Relaxed structures from a DFT study of Sb on Al's site at the Sb core of the 90° Shockley partial in AlSb (F-43m)

They can include metastable forms and reference structures, such as a clean host or a free molecule. Learned potentials proposed many of the starting structures, and made any amorphous part.

The defect in the dipole's cell (Al287Sb289, charge -2), relaxed in r2SCAN:
576
Lattice="21.3824 -21.4636 0.0156 23.9224 21.4636 -0.0279 0 0 17.4789" pbc="T T T"
Al 24.759 -17.437 0.048
Sb 24.641 -14.762 0.03
Sb 17.074 -14.747 0.043
Al 19.602 -13.853 0.04
Al 27.127 -13.826 0.014
Sb 11.964 -11.192 0.041
Sb 19.565 -11.17 0.028
Sb 27.082 -11.167 0.004
Al 14.499 -10.269 0.018
Al 22.091 -10.279 0.018
Sb 22.123 -7.599 0.012
Al 9.373 -6.673 0.035
Al 17.092 -6.691 0.013
Al 24.648 -6.698 -0.001
Sb 39.432 -4.071 -0.001
Sb 9.282 -3.994 0.041
Sb 17.224 -4.014 0.004
Al 4.184 -3.128 0.045
Al 19.789 -3.121 0.004
Sb 20.167 -0.46 0
Al 38.985 0.381 0.042
Sb 8.318 3.117 0.003
Sb 23.033 3.133 -0.007
Sb 38.595 3.069 0.033
Sb 15.646 3.266 -0.005
Al 33.325 3.923 0.014
Al 25.578 4.033 -0.012
Al 41.104 4.035 0.036
Al 18.135 4.095 -0.002
Sb 33.337 6.635 0.008
Sb 25.694 6.712 -0.005
Sb 18.207 6.752 -0.007
Al 20.705 7.639 -0.007
Al 28.236 7.589 0
Al 35.884 7.554 0.021
Sb 20.72 10.308 -0.003
Sb 28.27 10.274 0.005
Al 15.722 11.125 -0.005
Al 23.231 11.192 -0.002
Al 30.804 11.167 0.013
Sb 15.689 13.775 0.013
Sb 23.188 13.865 0.004
Sb 30.774 13.855 0.01
Al 18.16 14.729 -0.01
Al 25.701 14.756 0.008
Sb 25.592 17.431 0.015
Al 20.517 18.327 0.021
Sb 22.264 -18.34 0.059
Al 34.611 -3.373 0.055
Sb 3.827 -0.458 0.14
Sb 41.558 -0.465 0.094
Al 8.673 0.428 0.085
Al 1.288 0.456 0.088
Sb 34.979 -0.766 0.288
Al 15.099 0.679 0.325
Al 12.74 0.666 1.416
Sb 13.325 -3.894 2.034
Sb 37.344 -0.529 1.966
Al 13.262 -6.6 2.133
Al 38.136 -3.107 2.122
Sb 31.266 -0.504 2.088
Al 26.503 0.455 2.113
Sb 11.95 3.175 2.068
Al 9.482 7.631 2.124
Sb 18.499 -18.324 2.24
Al 21.013 -17.423 2.242
Sb 20.881 -14.749 2.222
Sb 28.373 -14.728 2.182
Al 15.758 -13.901 2.228
Al 23.393 -13.857 2.212
Sb 15.752 -11.193 2.212
Sb 23.345 -11.181 2.2
Sb 30.826 -11.184 2.162
Al 33.345 -10.361 2.169
Al 18.291 -10.282 2.214
Al 25.853 -10.277 2.193
Al 10.699 -10.242 2.224
Sb 33.321 -7.721 2.163
Sb 18.33 -7.591 2.213
Sb 25.873 -7.606 2.184
Sb 10.711 -7.526 2.215
Al 35.818 -6.868 2.229
Al 20.874 -6.7 2.198
Al 28.386 -6.722 2.168
Sb 5.5 -4.002 2.237
Sb 21.01 -4.018 2.199
Sb 28.479 -4.049 2.162
Al 30.994 -3.18 2.157
Al 15.969 -3.066 2.168
Al 23.558 -3.108 2.177
Sb 23.925 -0.442 2.167
Al 19.042 0.453 2.215
Al 42.838 0.478 2.219
Sb 34.538 2.991 2.231
Sb 4.62 3.112 2.216
Sb 19.303 3.128 2.183
Sb 26.849 3.123 2.159
Al 37.18 3.835 2.195
Al 21.812 4.041 2.183
Al 29.439 3.971 2.163
Al 7.078 4.075 2.161
Al 14.395 4.155 2.151
Sb 37.147 6.578 2.211
Sb 21.928 6.72 2.181
Sb 29.516 6.67 2.174
Sb 14.461 6.796 2.177
Al 16.972 7.621 2.181
Al 24.448 7.616 2.182
Al 32.07 7.554 2.203
Sb 16.976 10.275 2.184
Sb 24.484 10.295 2.187
Sb 32.096 10.264 2.196
Al 19.465 11.194 2.184
Al 27.009 11.189 2.19
Sb 19.415 13.865 2.184
Sb 26.981 13.872 2.198
Al 21.917 14.748 2.189
Al 29.508 14.778 2.201
Sb 21.802 17.418 2.192
Al 24.294 18.324 2.197
Sb 23.972 21.001 2.22
Sb 35.761 -4.238 2.269
Al 8.026 -3.046 2.267
Sb 16.551 -0.446 2.259
Al 33.783 0.382 2.332
Al 5.13 0.458 2.299
Sb 7.728 -0.371 2.44
Sb 12.779 -0.406 3.946
Al 32.09 -6.865 4.345
Sb 32.093 -4.232 4.328
Sb 39.432 -3.97 4.329
Al 27.297 -3.123 4.349
Al 12.168 -3.002 4.278
Sb 27.622 -0.456 4.344
Al 30.169 0.399 4.322
Sb 39.137 0.356 4.263
Sb 15.562 3.116 4.315
Al 25.595 4.029 4.349
Al 10.751 4.121 4.279
Sb 10.734 6.776 4.295
Sb 22.265 -18.335 4.43
Al 24.766 -17.435 4.417
Sb 24.638 -14.763 4.398
Sb 17.088 -14.75 4.413
Al 19.616 -13.854 4.407
Al 27.137 -13.864 4.382
Sb 11.964 -11.195 4.402
Sb 19.571 -11.175 4.393
Sb 27.081 -11.197 4.374
Al 22.096 -10.283 4.385
Al 29.584 -10.319 4.352
Al 14.488 -10.234 4.384
Sb 29.572 -7.666 4.353
Sb 22.127 -7.606 4.377
Sb 14.506 -7.522 4.355
Al 17.069 -6.657 4.395
Al 24.646 -6.698 4.367
Al 9.456 -6.551 4.406
Sb 17.167 -3.968 4.401
Sb 24.772 -4.024 4.359
Sb 9.489 -3.818 4.414
Al 34.545 -3.304 4.444
Al 4.15 -3.136 4.411
Al 19.757 -3.102 4.38
Sb 3.79 -0.463 4.418
Sb 20.148 -0.44 4.448
Al 15.279 0.428 4.416
Al 1.26 0.459 4.426
Al 22.706 0.461 4.378
Sb 23.049 3.131 4.36
Sb 30.679 3.063 4.372
Sb 38.612 3.197 4.436
Sb 8.257 3.255 4.377
Al 33.3 3.915 4.421
Al 18.063 4.018 4.361
Al 41.175 4.037 4.408
Sb 33.329 6.627 4.405
Sb 18.175 6.694 4.365
Sb 25.712 6.713 4.357
Al 20.677 7.608 4.365
Al 28.255 7.601 4.357
Al 35.877 7.551 4.385
Al 13.228 7.65 4.358
Sb 13.22 10.295 4.355
Sb 20.704 10.285 4.367
Sb 28.298 10.295 4.366
Al 15.736 11.138 4.373
Al 23.216 11.18 4.371
Al 30.835 11.211 4.377
Sb 15.712 13.787 4.389
Sb 23.172 13.855 4.379
Sb 30.843 13.919 4.377
Al 25.684 14.748 4.38
Al 18.164 14.798 4.354
Sb 25.564 17.424 4.389
Al 20.567 18.305 4.397
Sb 41.891 -0.464 4.522
Sb 34.141 -0.678 4.743
Al 8.845 0.666 4.719
Al 11.202 0.656 5.8
Sb 31.502 -0.647 6.382
Sb 11.927 3.171 6.446
Sb 30.835 -11.185 6.533
Sb 33.327 -7.682 6.549
Al 28.377 -6.737 6.539
Sb 28.459 -4.071 6.535
Al 30.984 -3.262 6.518
Al 23.559 -3.116 6.545
Al 26.442 0.472 6.531
Sb 19.277 3.116 6.549
Sb 26.83 3.135 6.542
Al 14.419 4.047 6.512
Al 21.801 4.023 6.54
Al 29.406 4.008 6.538
Sb 14.448 6.714 6.526
Sb 21.924 6.705 6.544
Sb 29.503 6.696 6.55
Al 9.491 7.623 6.495
Al 16.95 7.599 6.548
Al 24.447 7.601 6.542
Al 19.454 11.199 6.543
Sb 19.406 13.878 6.543
Al 21.016 -17.422 6.623
Sb 20.879 -14.747 6.599
Sb 28.373 -14.721 6.582
Al 23.393 -13.859 6.586
Al 15.808 -13.841 6.596
Sb 15.774 -11.152 6.566
Sb 23.339 -11.183 6.573
Al 18.311 -10.268 6.576
Al 25.848 -10.283 6.556
Al 33.346 -10.325 6.551
Al 10.699 -10.248 6.586
Sb 18.346 -7.588 6.563
Sb 25.863 -7.613 6.552
Sb 10.709 -7.532 6.586
Al 35.831 -6.824 6.58
Al 20.885 -6.701 6.561
Al 13.257 -6.601 6.56
Sb 35.788 -4.182 6.606
Sb 5.475 -4.036 6.582
Sb 21.016 -4.026 6.55
Sb 13.314 -3.892 6.552
Al 38.212 -3.175 6.565
Al 7.988 -3.07 6.579
Al 15.925 -3.033 6.608
Sb 23.917 -0.451 6.553
Al 4.914 0.447 6.64
Al 18.832 0.457 6.619
Sb 4.613 3.123 6.591
Sb 34.741 3.103 6.6
Al 7.082 4.083 6.589
Sb 37.203 6.708 6.579
Al 32.058 7.57 6.578
Sb 16.967 10.263 6.559
Sb 24.482 10.28 6.55
Sb 32.091 10.275 6.566
Al 27.007 11.17 6.552
Sb 26.971 13.851 6.558
Al 21.916 14.748 6.571
Al 29.495 14.751 6.557
Sb 21.806 17.42 6.594
Al 24.301 18.333 6.586
Sb 24.055 21.019 6.641
Sb 18.499 -18.312 6.651
Sb 37.925 -0.48 6.687
Sb 7.399 -0.448 6.673
Al 35.436 0.507 6.69
Al 37.27 4.021 6.656
Sb 16.221 -0.362 6.775
Al 42.915 0.508 6.752
Sb 11.162 -0.433 8.311
Al 11.798 -3.032 8.64
Al 30.303 0.397 8.582
Al 10.76 4.105 8.642
Sb 27.079 -11.171 8.744
Al 29.589 -10.311 8.719
Sb 29.579 -7.659 8.723
Sb 14.538 -7.571 8.723
Al 32.088 -6.83 8.737
Al 24.645 -6.698 8.74
Sb 32.123 -4.197 8.721
Sb 17.221 -4.013 8.742
Sb 24.77 -4.021 8.734
Al 19.787 -3.122 8.74
Al 27.297 -3.109 8.715
Sb 34.248 -0.666 8.685
Sb 20.162 -0.461 8.735
Sb 27.699 -0.45 8.673
Al 22.688 0.465 8.719
Sb 8.318 3.118 8.743
Sb 23.033 3.132 8.73
Sb 30.696 3.071 8.696
Sb 15.646 3.266 8.733
Al 25.578 4.033 8.726
Al 18.137 4.092 8.736
Sb 18.209 6.748 8.733
Sb 25.695 6.712 8.734
Sb 10.724 6.758 8.678
Al 13.23 7.611 8.708
Al 20.706 7.641 8.726
Al 28.237 7.589 8.738
Sb 13.219 10.26 8.707
Sb 20.72 10.313 8.726
Sb 28.27 10.274 8.744
Al 15.719 11.147 8.741
Al 23.233 11.189 8.738
Sb 23.192 13.861 8.75
Al 18.158 14.751 8.74
Al 25.704 14.754 8.748
Sb 22.272 -18.338 8.81
Al 24.765 -17.436 8.792
Sb 24.643 -14.761 8.771
Sb 17.08 -14.735 8.792
Al 19.608 -13.846 8.784
Al 27.128 -13.828 8.754
Sb 11.96 -11.183 8.778
Sb 19.566 -11.165 8.769
Al 14.497 -10.266 8.757
Al 22.093 -10.276 8.759
Sb 22.122 -7.598 8.752
Al 9.374 -6.673 8.774
Al 17.091 -6.69 8.752
Sb 9.282 -3.993 8.78
Sb 39.434 -4.045 8.774
Al 34.587 -3.265 8.784
Al 4.189 -3.129 8.788
Sb 41.593 -0.456 8.841
Al 8.673 0.429 8.825
Sb 38.602 3.098 8.81
Al 33.314 3.893 8.776
Al 41.115 4.05 8.801
Sb 33.336 6.615 8.752
Al 35.873 7.566 8.768
Al 30.805 11.165 8.755
Sb 15.683 13.804 8.762
Sb 30.775 13.853 8.75
Sb 25.597 17.429 8.76
Al 20.527 18.333 8.77
Sb 3.855 -0.458 8.892
Al 1.328 0.462 8.866
Al 39.031 0.425 8.954
Al 15.101 0.679 9.062
Al 12.741 0.666 10.154
Sb 13.324 -3.894 10.773
Sb 31.316 -0.502 10.844
Sb 11.951 3.174 10.807
Sb 28.377 -14.726 10.922
Sb 23.344 -11.181 10.94
Sb 30.835 -11.179 10.9
Al 33.358 -10.355 10.91
Al 25.852 -10.278 10.933
Sb 33.342 -7.716 10.902
Sb 25.871 -7.607 10.924
Al 20.871 -6.699 10.938
Al 28.384 -6.723 10.906
Al 13.262 -6.599 10.873
Sb 28.478 -4.051 10.896
Sb 21.001 -4.019 10.939
Al 30.991 -3.173 10.881
Al 15.968 -3.066 10.907
Al 23.545 -3.109 10.916
Sb 23.884 -0.441 10.914
Al 26.445 0.463 10.856
Sb 19.303 3.125 10.922
Sb 26.839 3.127 10.903
Al 21.811 4.041 10.919
Al 29.431 3.978 10.898
Al 7.082 4.077 10.903
Al 14.396 4.155 10.889
Sb 37.143 6.61 10.947
Sb 21.927 6.72 10.915
Sb 29.513 6.675 10.915
Sb 14.461 6.795 10.916
Al 32.073 7.544 10.945
Al 9.487 7.635 10.863
Al 16.971 7.621 10.917
Al 24.447 7.616 10.92
Sb 16.976 10.275 10.919
Sb 24.485 10.294 10.926
Sb 32.097 10.258 10.937
Al 19.468 11.188 10.917
Al 27.009 11.189 10.929
Sb 19.42 13.855 10.918
Sb 26.982 13.871 10.938
Al 21.917 14.752 10.931
Al 29.509 14.777 10.942
Sb 21.802 17.421 10.943
Al 24.293 18.326 10.94
Sb 18.501 -18.326 10.996
Al 21.008 -17.422 10.988
Sb 20.881 -14.747 10.965
Al 15.756 -13.886 10.974
Al 23.392 -13.856 10.953
Sb 15.752 -11.182 10.952
Al 18.291 -10.277 10.955
Al 10.697 -10.239 10.965
Sb 18.329 -7.588 10.953
Sb 10.71 -7.524 10.955
Al 35.814 -6.772 10.959
Sb 35.791 -4.116 10.99
Sb 5.503 -4.003 10.98
Al 38.219 -3.053 10.956
Al 8.028 -3.047 11.008
Sb 37.587 -0.47 10.99
Sb 16.55 -0.447 10.997
Al 19.042 0.45 10.954
Al 42.831 0.466 10.999
Sb 34.573 2.98 10.983
Sb 4.625 3.113 10.96
Al 37.199 3.883 10.98
Sb 23.97 21.001 10.965
Al 33.926 0.342 11.08
Al 5.142 0.459 11.054
Sb 7.738 -0.371 11.185
Sb 12.779 -0.406 12.685
Sb 32.083 -4.264 13.042
Al 12.169 -3.003 13.019
Al 30.101 0.421 12.988
Al 39.078 0.413 12.982
Al 10.752 4.119 13.019
Sb 10.733 6.773 13.035
Sb 17.082 -14.751 13.15
Sb 24.636 -14.765 13.138
Al 19.606 -13.855 13.146
Al 27.135 -13.868 13.121
Sb 11.961 -11.191 13.144
Sb 19.569 -11.176 13.133
Sb 27.078 -11.202 13.112
Al 22.092 -10.285 13.124
Al 29.582 -10.328 13.089
Al 14.486 -10.232 13.125
Sb 29.569 -7.677 13.088
Sb 22.124 -7.608 13.116
Sb 14.505 -7.521 13.095
Al 32.09 -6.891 13.079
Al 17.067 -6.657 13.136
Al 24.642 -6.701 13.105
Al 9.457 -6.552 13.148
Sb 39.456 -4.055 13.109
Sb 17.164 -3.968 13.142
Sb 24.761 -4.027 13.096
Al 19.753 -3.103 13.122
Al 27.284 -3.13 13.075
Sb 27.579 -0.46 13.069
Al 22.688 0.466 13.128
Sb 15.562 3.115 13.054
Sb 23.043 3.135 13.101
Sb 30.674 3.066 13.105
Sb 38.601 3.086 13.138
Sb 8.259 3.253 13.118
Al 18.063 4.016 13.099
Al 25.587 4.035 13.088
Al 41.11 4.031 13.14
Sb 33.332 6.609 13.148
Sb 18.176 6.691 13.1
Sb 25.709 6.718 13.098
Al 13.227 7.644 13.099
Al 20.678 7.603 13.101
Al 28.251 7.606 13.095
Al 35.875 7.556 13.128
Sb 13.217 10.288 13.097
Sb 20.706 10.278 13.102
Sb 28.296 10.299 13.107
Al 15.727 11.141 13.101
Al 23.215 11.179 13.11
Al 30.835 11.211 13.114
Sb 15.699 13.789 13.101
Sb 23.172 13.855 13.119
Sb 30.844 13.919 13.117
Al 18.169 14.746 13.104
Al 25.683 14.748 13.12
Sb 25.564 17.423 13.13
Al 20.542 18.337 13.128
Sb 22.264 -18.339 13.172
Al 24.763 -17.437 13.158
Sb 9.49 -3.819 13.156
Al 34.524 -3.329 13.199
Al 4.149 -3.135 13.152
Sb 3.784 -0.463 13.161
Sb 41.631 -0.453 13.171
Sb 20.136 -0.44 13.195
Al 15.279 0.428 13.156
Al 1.249 0.452 13.172
Al 33.313 3.888 13.163
Al 8.848 0.665 13.464
Sb 34.085 -0.7 13.595
Al 11.204 0.655 14.543
Sb 31.456 -0.67 14.996
Al 30.963 -3.287 15.211
Sb 37.983 -0.467 15.222
Sb 11.929 3.17 15.186
Al 9.49 7.621 15.235
Sb 20.87 -14.757 15.335
Sb 28.372 -14.722 15.321
Al 23.384 -13.866 15.324
Al 15.799 -13.845 15.328
Sb 15.771 -11.155 15.306
Sb 23.335 -11.19 15.312
Sb 30.833 -11.187 15.273
Al 18.308 -10.27 15.315
Al 25.844 -10.289 15.294
Al 33.343 -10.329 15.294
Al 10.7 -10.249 15.329
Sb 33.329 -7.686 15.289
Sb 18.345 -7.589 15.304
Sb 25.859 -7.62 15.29
Sb 10.71 -7.533 15.329
Al 28.374 -6.751 15.274
Al 35.84 -6.848 15.31
Al 20.884 -6.701 15.301
Al 13.257 -6.601 15.302
Sb 35.805 -4.211 15.332
Sb 28.443 -4.086 15.26
Sb 5.475 -4.036 15.321
Sb 21.016 -4.026 15.291
Sb 13.314 -3.892 15.293
Al 7.987 -3.071 15.32
Al 23.558 -3.115 15.285
Al 38.212 -3.149 15.287
Sb 23.914 -0.45 15.296
Al 26.437 0.477 15.265
Sb 4.614 3.122 15.33
Sb 19.275 3.117 15.291
Sb 26.826 3.14 15.279
Al 14.42 4.044 15.253
Al 21.799 4.025 15.283
Al 29.399 4.016 15.263
Al 37.298 3.999 15.324
Al 7.082 4.082 15.329
Sb 14.448 6.711 15.266
Sb 21.921 6.707 15.286
Sb 29.501 6.702 15.287
Sb 37.199 6.69 15.313
Al 16.949 7.597 15.282
Al 24.444 7.602 15.284
Al 32.058 7.574 15.308
Sb 16.965 10.258 15.285
Sb 24.48 10.282 15.291
Sb 32.091 10.278 15.304
Al 19.46 11.175 15.287
Al 27.005 11.171 15.293
Sb 19.416 13.844 15.287
Sb 26.97 13.852 15.298
Al 21.911 14.756 15.304
Al 29.494 14.752 15.296
Sb 21.797 17.43 15.317
Al 24.29 18.337 15.32
Sb 18.475 -18.333 15.363
Al 20.991 -17.435 15.354
Al 15.925 -3.033 15.35
Sb 7.397 -0.449 15.414
Al 4.911 0.446 15.379
Al 18.828 0.459 15.367
Al 42.794 0.459 15.382
Sb 34.753 3.072 15.351
Sb 23.976 21.015 15.354
Sb 16.219 -0.361 15.518
Al 35.487 0.47 15.486
Sb 11.162 -0.434 17.053
Al 30.349 0.427 17.286
Sb 32.105 -4.153 17.442
Al 27.31 -3.116 17.449
Al 11.798 -3.033 17.381
Sb 27.746 -0.455 17.374
Sb 30.708 3.092 17.418
Al 10.76 4.104 17.382
Sb 10.722 6.756 17.419
Al 13.227 7.606 17.448
Sb 13.216 10.255 17.449
Al 29.593 -10.304 17.458
Sb 14.539 -7.573 17.464
Sb 29.589 -7.647 17.462
Al 32.098 -6.804 17.468
Sb 24.777 -4.019 17.471
Al 22.696 0.465 17.467
